Computed values

r2SCAN+D3(BJ)-ATM predicts that GaAgSTe (space group I2₁2₁2₁, orthorhombic) has an average electron effective mass of 0.14 m_e.
r2SCAN meta-GGA gives In₂Ga₄P₃Bi₃ (space group P3m1, trigonal) an average volume per atom of 27.8 A^3/atom.
r2SCAN meta-GGA predicts that Sn₇C (space group P4̄3m, cubic) has a density of states within about 0.4 eV of the Fermi energy of 0.322 states/eV per atom and a mixing energy relative to C and Sn in the Fd3̄m structure of 411.4 meV per atom.
HSE06 hybrid DFT gives CuLu₃O₆ (space group P1̄, triclinic) an average volume per atom of 12.3 A^3/atom.
GGA-PBEsol predicts that ordered Mg₀.₅Cd₀.₅Se₀.₅S₀.₅ (space group Cc, monoclinic) has a speed of sound (shear waves, polycrystal) of 2.004 km/s and a θ_D from the mean sound velocity of 229.1 K.
evGW0@r2SCAN gives GaPbO3 (space group P-31m) (on the lattice of AlPbO3) a calculated direct band gap of 1.373 eV.
r2SCAN meta-GGA gives AlCd₃ScO₆ (space group R3m, rhombohedral) (under 8 GPa) an average volume per atom of 12.6 A^3/atom.
DFT-LDA predicts that GaN (space group P4₂/mnm, tetragonal) has a heat of formation of -0.65 eV atom⁻¹. Experiment gives GaN (P63mc) a formation enthalpy of -160 kJ/mol.
GGA-PBEsol gives Pb₄MgTe₂S₂Se (space group C2/m, monoclinic) (remark: doubtful: the cell and its end members may not have kept one structure) a ΔH_mix relative to MgPb₄S₄Se (C2/m) and MgPb₄Te₄Se (C2/m) of 29.72 meV per atom.
r2SCAN meta-GGA predicts that PtAu (space group Pmma) has a density of states within about 0.2 eV of the Fermi energy of 0.671 states/eV per atom and a Fermi velocity averaged over the Fermi surface of 5.029 10⁵ m/s.
SG4 gives CoRuTa (space group P6₃/mmc, hexagonal) (under 9 GPa) a lowest q = 0 optical phonon frequency ν_opt (minus sign if imaginary) of 92.87 cm-1.
DFT-LDA predicts that ZnSnS₂ (space group R3m, rhombohedral) (+1.5% equibiaxial strain in (0001), other strain components zero) has a strain energy E_s of 3.558 meV per atom and a mean in-plane normal stress in the tension-positive convention of 1.855 GPa.